First-principles data

[BEEF-vdW] Ru2InSn (space group P4/mmm, No. 123): E_f = -0.02 eV per atom
[GGA-PBEsol] Y2Ga2Al3As7 (space group R3m): E_f = -0.48 eV per atom
[HSE06] Y4Rh3Pd (space group P4/mmm, No. 123): E_f = -1.03 eV per atom
[GGA-PBEsol] Sn2Ge5Si (space group R3m): E_f = 0.10 eV per atom
[PET-OMat-S (machine-learned potential)] MoNiAu2 (space group P4mm, No. 99): E_f = 0.06 eV per atom
[GGA-PBEsol] Ba2La2O2Se3 (space group C2/m, No. 12): E_f = -2.51 eV per atom
[LDA] RbLi2InBr4Cl2 (space group P-1, No. 2) (remark: doubtful: it includes the strain energy of another functional's geometry): E_f = -1.65 eV per atom
[GGA-PBEsol] Pt5SnSi (space group P4/mmm, No. 123): E_f = -0.57 eV per atom
[WC] LiHfPtIn (space group F-43m, No. 216): E_f = -0.75 eV per atom
[r²SCAN] aluminium antimonate (space group P2/c, No. 13): E_f = -2.30 eV per atom
[r2SCAN+rVV10] AsSb3Se4Te2 (space group R3m, No. 160): E_f = -0.14 eV per atom
[r²SCAN] CsZnTlF4 (space group I4mm, No. 107): E_f = -2.54 eV per atom
[AM05] Cr3Si-type Ta3Si: E_f = -0.33 eV per atom; vs measured: Ta3Si (P42/n): formation enthalpy = -154 kJ/mol (298 K)
[HSE06] Sc3AuIn2Al3 (space group P-62m) (remark: doubtful: it includes the strain energy of another functional's geometry): E_f = -0.57 eV per atom
[HSE06] CsAuZnTeSe (space group C2/m): E_f = -0.79 eV per atom
[GGA-PBEsol] SbAlO2S (space group P4mm, No. 99): E_f = -1.67 eV per atom
[SevenNet-l3i5 (machine-learned potential)] Ti3W2Si2C7 (space group R3m, No. 160): E_f = 0.03 eV per atom
[r²SCAN] Ga7P2Sb5 (space group R3m, No. 160): E_f = -0.25 eV per atom
[LAK] Sc2Co3Pt (space group R-3m, No. 166) (remark: doubtful: it includes the strain energy of another functional's geometry): E_f = -0.56 eV per atom
[PET-MAD-S 1.6 (machine-learned potential)] CsRbAu2Cl2F4 (space group Cm, No. 8): E_f = -1.71 eV per atom
[GGA-PBEsol] IrRhIn2 (space group Pmmm): E_f = -0.24 eV per atom
[r2SCAN+D3(BJ)-ATM] LuCuO2 (space group P63/mmc): E_f = -2.59 eV per atom
[HSE06+D3(BJ)] IrTeCl (space group P3m1, No. 156): E_f = -0.44 eV per atom
[r2SCAN+D3(BJ)] K3RbSnGeAs4 (space group P1, No. 1) (remark: doubtful: it includes the strain energy of another functional's geometry): E_f = -0.52 eV per atom
[r2SCAN+rVV10] Fe2AlSi2 (space group P-3m1, No. 164): E_f = -0.12 eV per atom
[LDA] KSrAs (space group F-43m, No. 216): E_f = -0.78 eV per atom
[PET-MAD-S 1.6 (machine-learned potential)] Ti7In (space group Fm-3m, No. 225): E_f = -0.06 eV per atom
[MS-PBEl] Mn2FeCoNi8 (space group Fmmm) (remark: not the ground state; doubtful: it includes the strain energy of another functional's geometry): E_f = -0.07 eV per atom
[GGA-PBEsol] GaAl2P2Sb (space group Imm2, No. 44): E_f = -0.34 eV per atom
[LAK] Pb3Si5 (space group Cm, No. 8): E_f = 0.38 eV per atom
[GGA-PBEsol] Zr4RuCu (space group P4/mmm, No. 123): E_f = -0.26 eV per atom
[SCAN] rhombohedral perovskite BiAlO3 (remark: doubtful: it includes the strain energy of another functional's geometry): E_f = -2.27 eV per atom